DFT results

IrCo3Ni2 (P3m1), (11-20) surface, 3.8 Å film / r2SCAN / E_vac − E_F 4.50 eV
(100) CaRhPtGa2 surface (P4/nmm), 4.2-Å-thick slab / v2-sregTM / E_vac − E_F 3.93 eV
TaFeGe (Pnma), (010) surface, 5.7 Å film / PBEsol / E_vac − E_F 4.54 eV
(101) ordered Ti2Ge0.5Si0.5 surface (P4/mcc), 3.9-Å-thick slab / r²SCAN+SOC / E_vac − E_F 3.81 eV
(010) Sc2CoSiGe surface (C2/m), 3.9-Å-thick slab / PBEsol / E_vac − E_F 4.00 eV
YB2C (Pbam), (010) surface, 6.8 Å film / PBEsol / E_vac − E_F 3.33 eV
(101) Fe5Ir surface (P4/mmm), 8.0-Å-thick slab / PBEsol / E_vac − E_F 4.28 eV
ZrPd2Cu, (100) film, about 8 Å thick ({110} on the underlying tetragonal axes), with Au for the outermost Cu / vdW-DF3-opt1 / E_vac − E_F 4.54 eV
(001) Au2Ag3 surface (C2/m), 4.5-Å-thick slab / vdW-DF-cx / E_vac − E_F 4.48 eV
Sc5Zn4Al (P4/mmm), (101) surface, 9.7 Å film / HSE06 / E_vac − E_F 3.64 eV
(110) Zr3Fe2Ir surface (P4/mmm), 6.8-Å-thick slab / LDA / E_vac − E_F 3.69 eV
Pt3AgCu8, (001)-oriented film, around 13 Å thick, {111} surface in the parent cubic setting, substitutional Ir on the outermost Cu sites / HSE06 (remark: doubtful: the cells may differ in a second way, such as a distortion that only some of them made, so their differences needn't come from the stated change) / E_vac − E_F 5.59 eV
(100) CaMgP surface (I4/mmm), 6.1-Å-thick slab / r²SCAN+D4 / E_vac − E_F 3.37 eV
(10-10) Eu2PBr surface (R-3m), 3.6-Å-thick slab / PBEsol / E_vac − E_F 3.46 eV
(110) HfIrCoAl surface (F-43m), 6.5-Å-thick slab / vdW-DF-cx / E_vac − E_F 4.24 eV
(100) Pt2PdB surface (Cmcm), 8.4-Å-thick slab / TM / E_vac − E_F 5.14 eV
(11-20) PtAgBi6 surface (R-3), 10.5-Å-thick slab / MGGAC / E_vac − E_F 4.25 eV
(11-20) TiCuAl surface (P-6m2), 8.4-Å-thick slab / r2SCAN / E_vac − E_F 4.51 eV
(010) W2Ga2Al7 surface (C2/m), 12.2-Å-thick slab / HISS+SOC / E_vac − E_F 4.03 eV
(11-20) RuNiCu2 surface (R3m), 3.9-Å-thick slab / PBEsol / E_vac − E_F 4.54 eV
VNbO4 (C2/m), (001) surface, 6.2 Å film / GAM / E_vac − E_F 4.14 eV
(101) Ti3WIr2 surface (P4/mmm), 8.8-Å-thick slab / r2SCAN / E_vac − E_F 4.15 eV
(10-10) Sc3PtGa5 surface (P-62m), 5.7-Å-thick slab / r2SCAN / E_vac − E_F 3.86 eV
(100) CaPd2Zn2 surface (I4/mmm), 8.2-Å-thick slab / BEEF-vdW / E_vac − E_F 3.92 eV
(010) Ag2H2F5 surface (Immm), 4.8-Å-thick slab / PBEsol / E_vac − E_F 7.33 eV
WIrRh, (010)-oriented film, ~9 Å thick, indexed on the ordered crystal's axes, outermost Ir replaced by Ru / r2SCAN / E_vac − E_F 4.97 eV
(10-11) Sr4In2Ga surface (R-3m), 14.3-Å-thick slab / WC / E_vac − E_F 2.80 eV
Sr2Zr2Sb2OF2 (I4/mmm), (100) surface, 6.5 Å film / PBEsol / E_vac − E_F 3.06 eV
(11-20) Rh4Co surface (R-3m), 6.6-Å-thick slab / PBEsol / E_vac − E_F 4.57 eV
(110) Pt2ZnSi2 surface (C2/m), 16.5-Å-thick slab / PBEsol / E_vac − E_F 4.88 eV
(110) TiMoC surface (I41md), 6.0-Å-thick slab / r2SCAN / E_vac − E_F 3.39 eV
LaCo2P2 (P4/nmm), (100) surface, 4.0 Å film / r²SCAN+rVV10 (remark: doubtful) / E_vac − E_F 3.31 eV